DFT (PBEsol) gives CdMgZnTe3 in Cc an energy of formation of -0.5 eV per atom.